Cu$_{3}$Al (No. 44) / DFT-PBEsol / crystallographic density D$_{x}$ 7.499 g/cm³ / mean NN distance 2.518 angstrom / lattice constant a 2.734 angstrom / unit-cell edge length b 8.271 angstrom / unit-cell parameter c 4.263 angstrom / mean bond length between the Cu site and its 12 nearest neighbours 2.580 angstrom
Ag$_{2}$ZnSiS$_{2}$Te$_{2}$ (No. 42) / DFT-r2SCAN / crystallographic density D$_{x}$ 5.178 g/cm³ / mean NN distance 2.385 angstrom / lattice constant a 7.855 angstrom / unit-cell edge length b 8.346 angstrom / unit-cell parameter c 12.30 angstrom / mean Te–neighbor distance (4 nearest neighbors) 2.682 angstrom
CsAgBr$_{2}$ (No. 166) / DFT-r2SCAN / crystallographic density D$_{x}$ 4.931 g/cm³ / mean NN distance 3.112 angstrom / lattice constant a 4.499 angstrom / unit-cell parameter c 23.09 angstrom / mean bond length between the Ag site and its 6 nearest neighbours 2.969 angstrom
Al$_{4}$CSO$_{3}$ (No. 36) / DFT-HSE06 / crystallographic density D$_{x}$ 2.740 g/cm³ / mean NN distance 1.873 angstrom / lattice constant a 5.840 angstrom / unit-cell edge length b 9.016 angstrom / unit-cell parameter c 9.209 angstrom / mean O–neighbor distance (3 nearest neighbors) 1.816 angstrom